Simulation summary

formula; symmetry; system; functional; remark; result
CdSeTeZn; Cc; (0 1 0) slab, slab thickness = 17.2 Å; optB88-vdW; -; calculated band gap 1.3 eV
Co6TaTi5; Cmmm; -; MACE-MPA-0 (machine-learned potential); -; V/N 13 Å³/atom
Bi2Sb4Se3Te6; P1; substitutional As impurity at the Se site (AsSe) (next to 1 Bi and 5 Sb), 1-in-6 replacement; PET-MAD-S 1.6+D3(BJ) (machine-learned potential); -; substitution energy 1.0 eV
CoPt2Rh; R-3m; (10-10) slab, slab thickness = 7.8 Å; r2SCAN; doubtful; work function 5.1 eV
BaKMo6Te6; P-6; -; optB88-vdW; doubtful; average DOS within approximately ±0.4 eV of the Fermi level 0.315 states/eV per atom
Pd4Ti; I4/m; -; HISS; -; average DOS within approximately ±0.4 eV of the Fermi level 0.598 states/eV per atom
boron monoselenide; R3m; 2D slab, layer number N = 1; TASK; doubtful; CBM effective mass 0.25 mₑ
Sc3SeSi; P2_1/m; -; r2SCAN+rVV10; doubtful: it includes the strain energy of another functional's geometry; formation energy -1.1 eV atom⁻¹
Ag2BGaO4; I-4; -; r2SCAN+rVV10; doubtful; hole effective mass mh* harmonically averaged over directions 3.034 mₑ
Zn3SSeTe; Pm; As substituting for Te (site 1 of 2), 1 in 4; TM; doubtful: it includes the strain energy of another functional's geometry; substitution energy 1.1 eV
Co2Fe2Ni2PdPt; P2/m; -; BEEF-vdW; -; "average DOS within approximately ±0.4 eV of the Fermi level 0.904 states/eV per atom; spin polarization around the Fermi energy -64.28 %; maximum local spin moment 2.805 μB"
TaNbS4; C2/m; -; PET-OMat-S (machine-learned potential); doubtful: it includes the strain energy of another functional's geometry; formation energy -1.0 eV atom⁻¹
sodium hydrosulfide; R3m; substitutional Sb impurity at the S site (SbS), 1-in-12 replacement; mBEEF; -; "net magnetic moment of the simulation cell (spin only) 1.001 μB; maximum local spin moment 0.320 μB"
Mg5Au3; I4/mcm; (100) surface, 10.6 Å film; r2SCAN; -; "mean NN distance 2.725 Å; height difference between the highest and lowest nuclei in the film 9.866 Å; minimum atomic pair distance r_min 2.663 Å"
Ga15Al9Se12PS11; P31m; -; r2SCAN+D3(BJ); -; "cell parameter a 6.374 Å; unit-cell parameter c 31.41 Å"
Al3AsP2; P3m1; -; r2SCAN; -; "cell parameter a 3.918 Å; unit-cell parameter c 9.593 Å"